DFT results

According to HSE06, Rb₆Cu₃MnTa₂Se₄S₈ (space group Fddd) has a calculated direct gap E_g^dir of 1.32 eV and a calculated band gap with SOC of 1.29 eV.

At the r²SCAN level, Nd₂GaIrO₆ (space group P2₁/c) shows a heat of formation of -2.6 eV/atom.

According to the study of a defect in DD-RSH-CAM (with r2SCAN+rVV10's lattice and size correction), the F vacancy in NH₄RbCd₂F₆ (space group Pmn2₁) has an E_C − E_D of the anion vacancy (DD-RSH-CAM) of 2.12 eV, an acceptor charge transition level (CTL) of the defect above E_V in DD-RSH-CAM of 7.00 eV and a deepest defect level from the nearest band edge (DD-RSH-CAM) of 2.12 eV.

According to r²SCAN, TcSn₁₅Ge₈Si₇Te (space group P1) has a net magnetization of 0.0 μB per atom.